First-principles data

According to DFT (PBEsol), the point defect Ge_{In} (8-fold site) in IrIn3 [P4_2/mnm] (1/24 substitution) has an energy of substitution of 0.66 eV.
According to r²SCAN+SOC, Li substituting for Ag in AgAu2InSb2 [P-4m2] (1 in 4) (remark: doubtful: it includes the strain energy of another functional's geometry) has an energy of substitution of -1.58 eV.
According to PBEsol+D3(BJ), the point defect Sb_{Cd} (site 3 of 3) in MgCd6Te7 [Cm] (1/12 substitution) (remark: doubtful: it includes the strain energy of another functional's geometry) has an energy of substitution of 2.04 eV.
According to PET-MAD-S 1.6 (machine-learned potential), Zr substituting for Nb in HfNb2C3 [P-3m1] (1 in 8) has an energy of substitution of -0.60 eV.